We ran LAK on r²SCAN geometries on a Zn atom (bonded to 4 O; 3.30 Å from the defect) at an O vacancy with one H 3.6 Å away (charge -1; as H on metal; the missing O was bonded to 4 Zn; the metals nearest to the vacant site are Zn at 1.6 Å, In at 1.6 Å, Zn at 1.9 Å, Zn at 3.3 Å and Zn at 3.5 Å) in amorphous mixed oxide of indium, gallium and zinc in the atomic proportions 1:3:6 (remark: such values missed their lab check; a learned potential made the glass; metals trap two of the electrons, and in HSE06 such forms are almost never as stable as charge +1) and found that its nuclear quadrupole coupling constant C_Q of ⁶⁷Zn is -14.9 MHz. When the reaction Ru(dmpd)2* + O* → Ru(CH3C(CH2)CC(CH2)CH3)(dmpd)* + OH* on Ru(10-11) (dmpd: 2,4-dimethylpentadienyl) is calculated with rev-vdW-DF2 (remark: this method puts whole depositions too far uphill; close to its periodic image, so may depend on the cell's size), the ΔE_r (each adsorbed species calculated separately) is -3.06 eV.